Calculated properties

Task: estimate the r2SCAN+rVV10 shifted to the HSE06 gap result for C8H22I6N2 in P-1.
Answer: long-wavelength limit of the optical refractive index n∞ 2.21, ion-clamped dielectric constant 4.91, refractive index at 589 nm 2.79, birefringence in the long-wavelength limit 1.219, optical anisotropy Δn (589 nm) 2.355 and direct absorption edge (α = 1 μm⁻¹) 2.29 eV

Q: What does r2SCAN+rVV10 give for Cs4ZnO3 in P21/c?
A: The mh at 4° to [100] is 10 m₀, the hole effective mass along [010] is 23 m₀ and the hole mass 4° off the ab-plane normal is 29 m₀.

Q: What does DFT-r2SCAN give for Ca2IrCuAl in Imm2?
A: The elastic constant C44 is 28.1 GPa, the elastic constant C55 is 45.9 GPa and the elastic constant C66 is 28.9 GPa.

Q: What does DFT-r2SCAN give for LiV3Cl8 in R-3m?
A: The mean combined spin moment of each V atom and the polarization it induces is 2.67 μB.